First-principles data

Ce4MnBr5 [C2/m] was studied in r2SCAN+rVV10, where its distance to the next valence band of its spin equals 0.00 eV.